DFT results

AgY2Mg (P4/mmm) / PBEsol / elastic stiffness c13 40.56 GPa / elastic stiffness c33 71.26 GPa / elastic stiffness c44 35.55 GPa / ν_H 0.284 / aggregate compressional wave velocity V_P 4.178 km s⁻¹ / polycrystalline shear wave velocity 2.295 km s⁻¹
ZnCd3S2Te2 (R3m) / PET-OMAD-S (machine-learned potential) / ΔH_f -0.49 eV/atom
CdMg2Se2Te (Cmc21) / PBEsol / mean atomic volume 28.8 A^3/atom
Cs5AuCl4 (I4/mmm) / PBEsol / hole effective mass m_h* harmonically averaged over directions 0.644 m_e / Hill-averaged shear modulus G_H 6.20 GPa / Young's modulus E in the Hill approximation 16.13 GPa / elastic stiffness c11 21.41 GPa / elastic stiffness c12 14.84 GPa
BeZnSe2 (Pmn21) / GW (G0W0 from r2SCAN) / calculated band gap 3.57 eV
InAu2Pt (I-4m2) / AM05 / density of states within about 0.2 eV of the Fermi energy 0.332 states/eV per atom / average v_F 9.017 10⁵ m/s
Ba3TiS4O (R3m) / SCAN / calculated min. direct gap 2.507 eV
Pt2TiSe4Te2 (P-3m1), +2% axial strain in the [11-20] direction / r2SCAN+rVV10 / calculated band gap 0.00 eV